{"formula": "germanium (Ge)", "sg": "Fd-3m, No. 227", "case": "ordered alloy with Be substituting for 1 of 16 Ge atoms, neutral Ge15Be cell of symmetry F-43m, in shear on (111) along [11-2], other stresses relaxed", "xc": "r2SCAN", "energy increase ΔE relative to the unsheared crystal at 1.4% shear strain [meV/atom]": 0.5, "energy increase ΔE relative to the unsheared crystal at 3.5% shear strain [meV/atom]": 3.0, "energy increase ΔE relative to the unsheared crystal at 7% shear strain [meV/atom]": 11.0, "energy increase ΔE relative to the unsheared crystal at 10.5% shear strain [meV/atom]": 23.8, "energy increase ΔE relative to the unsheared crystal at 14% shear strain [meV/atom]": 41.2, "energy increase ΔE relative to the unsheared crystal at 17.5% shear strain [meV/atom]": 63.1}
{"formula": "bare hexagonal La2O3(0001)", "case": "band of the symmetric C-H stretch of CH3 bonded to Si (3 modes per cell) at the reacting site after the step SiMe3(NMe2) → SiMe3* + NMe2*, 1.2 nm² cell", "xc": "r2SCAN+rVV10", "remark": "the product may have lower forms", "average length of the stretching bonds [Å]": 1.097, "Cartesian force constant of the bonded pair projected onto the bond axis [eV/Å²]": 29.5}
{"formula": "I adatom on the Si-terminated (011) facet of RhSi in the MnP structure type, with lattice parameters b < a < c and 8.8 Cl atoms per nm² preadsorbed", "case": "1.58 nm² cell", "xc": "rev-vdW-DF2", "nearest surface Rh distance from adsorbate I [Å]": 2.67}
{"formula": "clean rutile TiO2(110)", "case": "Al atom (in C2H6Al; bonded to 2 C, and to 2 O of the surface) of the adsorbed product of the step AlMe3 → AlMe2* + Me*, coverage 0.87 per nm²", "xc": "HSE06 ΔSCF on r2SCAN+rVV10 geometries", "remark": "its lab check passed, but had no case like this; its calibration, in a metal, may not carry over; the product may have lower forms", "Al 2p3/2 binding energy (referenced to the vacuum level of the adsorbate-free surface, calibrated to one measured line) [eV]": 78.48}
{"formula": "hafnium diboride (HfB2)", "sg": "P6/mmm, No. 191", "case": "V_Hf–F complex, F next to 6 B and 2 Hf, including the vacancy's formation, F taken from HF with release of H2, removed Hf referred to the pure element", "xc": "PBEsol on rescaled r2SCAN geometries", "remark": "not checked against measurements", "heat of solution without zero-point correction [eV]": 7.97, "E_sol incl. r2SCAN ZPE [eV]": 7.91}
{"formula": "wurtzite GaN", "sg": "P63mc", "case": "Ca on Ga's site next to a vacancy of N, in its lowest form at each charge", "xc": "DD-r2SCAN", "remark": "not checked against measurements", "lowest of the three principal elastic dipole components, charge +1, Fermi level pinned to the VBM (positive = lattice dilation) [eV]": 10.3, "median eigenvalue of Pij for q = +1 and EF = Ev (positive = lattice expansion) [eV]": 15.2, "largest principal value of the elastic dipole tensor in charge state +1 with the Fermi level at the VBM (positive for lattice expansion) [eV]": 17.4}
{"formula": "α-cristobalite SiO2(101) with 4.9 single silanols per nm²", "case": "reaction O-Ti(C5Me5)(OMe)2* + H2O → O-Ti(C5Me5)(OH)(OMe)* + MeOH (co-reactant's ligand exchange; following O-H* + Ti(C5Me5)(OMe)3 → O-Ti(C5Me5)(OMe)2* + MeOH; the grafted Ti is bonded to one O of the surface), 1.63 nm² cell", "xc": "HSE06-D3(BJ)//r2SCAN+rVV10", "remark": "not checked against measurements", "ΔE_ads of the pre-reaction complex (negative when bound) [eV]": -0.72, "net energy change from isolated reactants to isolated products [eV]": 0.14, "E_rxn at the preferred site among those considered (non-interacting reactants to non-interacting products) [eV]": -0.04, "energy of the adsorbed products relative to the separated reactants, prior to desorption [eV]": 0.09, "energy of desorption of the volatile reaction product [eV]": 0.05}
{"formula": "clean silicon (111)-2×2 with adatoms", "case": "band of the bend of SiH bonded to two Cl and Si (the higher in wavenumber of 2 such; one mode per cell) at the reacting site after the step SiH2Cl2(g) → SiHCl2* + H* (at an adatom and the nearest rest atom (bare Si and bare Si)), 1.5 nm² cell", "xc": "r2SCAN+rVV10", "remark": "not checked against measurements; the product may have lower forms", "IR band intensity per simulation cell (electric field along the surface normal) [km/mol]": 0.4}
{"formula": "initially bare Al(111), then modified (added O: 3.6 per nm²)", "case": "recoil ejection of AlO from the surface, kick along the outward normal to the group AlO as a whole with ligands that it shared with its neighbours, which has 6 Al-Al, 1 Al-O and 2 O-Al bonds to the surface and whose Al lies 0.61 Å below the highest atom, 0.83 nm² cell at 0 K, one trajectory after a recoil of 12.33 eV", "xc": "r2SCAN molecular dynamics", "AlO height at 63.91 fs relative to its initial position [Å]": 3.53, "AlO height at 77.68 fs relative to its initial position [Å]": 4.02, "AlO height at 93.59 fs relative to its initial position [Å]": 4.51, "AlO height at 112.84 fs relative to its initial position [Å]": 5.03, "AlO height at 133.06 fs relative to its initial position [Å]": 5.54, "AlO height at 152.97 fs relative to its initial position [Å]": 6.01}
{"formula": "the reaction Ir(EtCp)(cod)* → Ir(cyclo[CCH2CH2CHCHCH2CH2CH])(EtCp)* + H* on Ir(111) precovered with 5.6 CO per nm²", "case": "1.61 nm² cell, cod: 1,5-cyclooctadiene", "xc": "harmonic transition-state theory on rev-vdW-DF2", "remark": "this method missed its lab check on clean surfaces' barriers; the barrier may be too high, as the path starts above the reactants' lowest state; any barrier to entering the layer is left out; may be too fast, as any rise to the separated fragments isn't counted", "common logarithm of the reaction probability per surface collision from the gas phase at 300 °C, layer blocking not included": -1.8}
{"formula": "Si0.5Ge0.5(100)-(2×1):Cl (one Cl per dimer atom)", "case": "etch step (*Si)2GeCl2 → the surface without it + GeCl2(g) (GeCl2 leaving; once the site has reacted with 1 HCl), at the Ge that starts bonded to Cl at 2.17, Cl at 2.19, Si at 2.41 and Si at 2.43 Å, whose 2.43 Å bond breaks, whose 2.41 Å bond breaks, 1.22 nm² cell", "xc": "RPBE//r2SCAN+rVV10", "remark": "r2SCAN+rVV10 missed its lab check on desorption; includes the strain of a crowded layer; one random arrangement of the alloy", "reaction energy for infinitely separated products [eV]": 0.25, "E_des of the gaseous product [eV]": -0.53}
{"formula": "B-niobia", "case": "Ag-on-Nb substitution (Ag_Nb)", "xc": "r2SCAN with HSE06 band edges", "remark": "such peaks were too low in GaN", "vertical emission energy for radiative hole capture by the -3 state [eV]": 1.42}
{"formula": "gaseous NiHF", "case": "name: fluorohydridonickel", "xc": "binary-encounter-Bethe (BEB) theory on Hartree-Fock orbitals with an ωB97M-V threshold", "remark": "not checked against measurements; its ionization threshold is unsure", "total EI cross section (15 eV) [Å²]": 0.351}
{"formula": "amorphous In-Ga mixed oxide with a molar In-to-Ga ratio of 1:2", "case": "Ga atom (bonded to 4 O at 1.83 to 1.88 Å), defect-free, quenched sample 4", "xc": "r2SCAN", "remark": "such values missed their lab check; a learned potential made the glass; the sign means little, as η is near 1", "C_Q(⁷¹Ga) [MHz]": 11.9, "electric-field-gradient (EFG) asymmetry η": 0.95}
{"formula": "ordered Hf0.5Zr0.5O2", "sg": "Pc, No. 7", "case": "Y–Ga defect pair (Y_Hf–Ga_Hf), polar orthorhombic phase, Hf and Zr in alternate (001) planes, charge -1, spin 1/2, about C1 symmetry, nucleus: Hf with 7 O at 2.05 to 2.24 Å, 3.64 Å from the atom with the most spin", "xc": "PBEsol on HSE06 geometries", "remark": "a lower, rearranged state exists; the isotropic part lacks core polarization", "A_iso(¹⁷⁷Hf) [MHz]": -10.1, "¹⁷⁷Hf dipolar HFC A_dip (A∥ = A_iso + 2A_dip) [MHz]": 0.18}
{"formula": "cadmium(II) sulfide (CdS)", "sg": "F-43m, No. 216", "case": "in shear on (111) along [1-10], other stresses relaxed", "xc": "r2SCAN", "strain perpendicular to the slip plane at a shear strain of 38.5% [%]": -3.6}
{"formula": "α-quartz germanium oxide", "case": "F–Al defect pair (F_O–Al_Ge), in its lowest form at each charge", "xc": "HSE06", "remark": "not checked against measurements", "lowest eigenvalue of the elastic dipole tensor in charge state 0 (positive for lattice expansion) [eV]": -0.4, "intermediate eigenvalue of the elastic dipole tensor in charge state 0 (positive for lattice expansion) [eV]": 0.7, "highest principal component of the elastic dipole tensor, P_max (charge state 0, positive for expansion of the host) [eV]": 3.1}
{"formula": "adsorbed NH2 on Mo(321) with preadsorbed C6H6 at 1.2 per nm²", "case": "1.67 nm² cell", "xc": "rev-vdW-DF2", "net atoms-in-molecules (AIM) charge of the adsorbate [e]": -0.52, "work function change upon adsorption, ΔΦ [eV]": -0.17, "highest-frequency harmonic mode of the adsorbate [cm⁻¹]": 3424}
{"formula": "cubic indium(III) phosphide", "sg": "F-43m, No. 216", "case": "Mn-on-In substitution (Mn_In), charge -1, spin 5/2, about Td symmetry, nucleus: In with 4 P at 2.54 to 2.57 Å, 4.14 Å from the atom with the most spin, mean of 12 alike", "xc": "r2SCAN on HSE06 geometries", "remark": "the isotropic part lacks core polarization; in a test radical the isotropic part was over 25% off the all-electron value", "¹¹⁵In isotropic hyperfine constant [MHz]": 24.5, "¹¹⁵In anisotropic HF coupling A_aniso (A∥ = A_iso + 2A_aniso) [MHz]": 0.92}
{"formula": "wurtzite aluminium nitride", "sg": "P63mc, No. 186", "case": "Ti–Ga defect pair (Ti_Al–Ga_Al), charge +1, atom: Ga with 4 N at 1.93 to 1.99 Å, part of the defect", "xc": "HSE06 ΔSCF on r2SCAN geometries", "remark": "such values missed their lab check, which had only other elements", "Ga 2p core-level shift with respect to Ga_Al in the 0 charge state [eV]": 0.59}
{"formula": "monoclinic HfO2(010) between TiN(001) electrodes", "case": "N atom (bonded to 5 Ti at 2.09 to 2.21 Å and 1 Hf at 2.16 Å; 3.0 Å from the defect's centre; in the electrode's outer plane) at F on N's site (in the electrode's outer plane) in a stack", "xc": "LAK ΔSCF on r2SCAN geometries", "remark": "atoms' shifts narrowly missed their lab check; one small model of the interface; the stack has a lower, rebuilt form", "N 1s binding energy shift with respect to the same atom without the defect [eV]": 0.20}
{"formula": "β-Si3N4(0001) with 6.0 F per nm² and 6.0 NH per nm²", "case": "recoil ejection of H from the surface, kick 50° from the outward normal at a random open azimuth to the H atom, which has 1 H-N bond to the surface and lies 0.45 Å below the highest atom, 1.50 nm² cell at 0 K", "xc": "r2SCAN", "remark": "not checked against measurements", "rigid dissociation energy for loss of neutral H (no atoms relaxed) [eV]": 5.02}
{"formula": "amorphous InGaZnO4 with 6.9 OH per nm²", "case": "band of the W-O stretch of OH bonded to Ga and W (mixed with the bend of OH bonded to Ga and In; one mode per cell) at the reacting site before the step O-H* + O-WF5* → (O)2WF4* + HF (earlier: WF6 binds at O-H and loses F as HF), 1.2 nm² cell", "xc": "PBEsol", "remark": "such values missed their lab check in r2SCAN+rVV10; one small patch, and a learned potential made the glass", "harmonic vibrational frequency [cm⁻¹]": 481}
{"formula": "chlorinated α-Al2O3(0001), with 5.1 terminal Cl and 5.1 bridging OH per nm²", "case": "reaction O-H* + WF6 → O-WF5* + HF (first ligand exchange), 1.37 nm² cell", "xc": "r2SCAN+rVV10", "remark": "not checked against measurements; includes a rearrangement of the surface", "ΔE_ads of the pre-reaction complex (negative when bound) [eV]": -0.55}
{"formula": "monoclinic zirconium oxide", "sg": "P21/c, No. 14", "case": "Ag-on-Zr substitution (Ag_Zr), charge +2, spin 1/2, about C1 symmetry, nucleus: O with 3 Zr at 2.17 to 2.24 Å, with the most spin", "xc": "r2SCAN on HSE06 geometries", "remark": "a lower, rearranged state exists", "nuclear quadrupole coupling constant of ¹⁷O [MHz]": -11.4, "atomic spin population (Voronoi partitioning) [electrons]": 0.707}
{"formula": "In-Ga-Zn oxide (amorphous, 1:1:4 metal atomic ratio)", "case": "O atom (bonded to 1 In and 2 Zn; to 2 In and 2 Zn without the defect; 1.70 Å from the defect) at interstitial H (charge +1; as a hydroxyl; nearest metals Zn at 2.4 Å, In at 2.5 Å, Zn at 2.5 Å, In at 2.6 Å and Zn at 2.7 Å)", "xc": "HSE06 on r2SCAN geometries", "remark": "such values missed their lab check; a learned potential made the glass; includes a lasting rearrangement of the glass", "¹⁷O quadrupolar coupling constant C_Q [MHz]": 3.11}
{"formula": "Al3Ni2", "sg": "P-3m1, No. 164", "case": "D513 structure, in shear on (10-11) along [-12-10], other stresses relaxed", "xc": "r2SCAN", "remark": "the indices depend on the axes' setting, which may be turned 180° about c from the usual one", "minimum acoustic wave modulus ρv_min² (24.5% shear strain) [GPa]": 5.4}
{"formula": "In-Ga-Zn oxide (amorphous, 1:4:1 metal atomic ratio)", "case": "nearest metal to an H on metal at an O vacancy holding one H (charge +1)", "xc": "HSE06 ΔSCF on r2SCAN geometries", "remark": "not checked against measurements; a learned potential made the glass", "Ga 2p ΔBE spread (1σ over the 21 selected sites that are Ga) [eV]": 0.34}
{"formula": "p(2×2)-O on Ru(0001) at a quarter monolayer in hcp hollows", "case": "band of the C-H stretch of CH3 bonded to N (the lower in wavenumber of 2 such; one mode per cell) at the reacting site after the step SiMe3(NMe2) → SiMe3* + NMe2*, 1.0 nm² cell", "xc": "r2SCAN+rVV10", "remark": "such values missed their lab check in r2SCAN+rVV10; the product may have lower forms", "harmonic vibrational frequency [cm⁻¹]": 2654, "anharmonic frequency (Morse estimate) [cm⁻¹]": 2521, "harmonic frequency with H replaced by D [cm⁻¹]": 1938}
{"formula": "oxidation of the Cd–Te bond in the CdTe cluster model Cd(OH)(H2O)2-TeH by H2O2 in aqueous solution", "case": "3 further explicit waters, etchant at 1 mol/L, multistep oxidation", "xc": "ωB97M-V/SMD//B3LYP-D4", "remark": "this method missed its lab check; a structure keeps a stray imaginary mode; includes the metal's uptake of water; the metal may hold too few waters", "Gibbs energy of the seventh transition state relative to the separated reactants (Cd-O forms and Cd-Te breaks, 25 °C) [kJ/mol]": -153.2, "free energy of the product complex with respect to the isolated reactants at 25 °C [kJ/mol]": -168.2}
{"formula": "amorphous Si2N2O surface with 1.7 NH2/nm², 3.4 OH/nm² and 3.4 NH/nm²", "case": "etch step (*N)(*O)2Si(OH) + H2O(g) → (*O)2Si(OH)2 + *NH (H2O breaking the Si-N back bond, with a neighbouring group of the surface as the proton's relay), at the Si that starts bonded to O at 1.62, O at 1.63, O at 1.63 and N at 1.71 Å, whose 1.71 Å bond breaks, 1.18 nm² cell", "xc": "RPBE//r2SCAN+rVV10", "remark": "r2SCAN+rVV10 missed its lab check on barriers; a higher saddle may lie on the way; a lower path may exist; its edge-sharing tetrahedra may be unusually reactive; one patch of a glass that a learned potential made; one site of one small amorphous model; the surface is metastable, as it has a lower form", "activation energy from the adsorbed state [eV]": 1.23, "transition-state energy minus the sum of the isolated reactant energies [eV]": 0.80, "reverse barrier height [eV]": 0.37}
{"formula": "substitutional tungsten at the Hf site in the 180° polarization domain wall lying on (100) in Pca2_1 HfO2", "case": "with the tetragonal pattern reversed and the polar layers in register, charge +2, defect at (0, 0, 0) of the non-polar parent's cell, one defect per 51 Å² of wall", "xc": "HSE06 on r2SCAN+rVV10 geometries", "remark": "not checked against measurements; uncorrected for its images' field, which can attract the wall", "defect–domain-wall binding energy (positive = attractive) [eV]": 0.163, "absolute energy difference between the two domains [eV]": 0.003}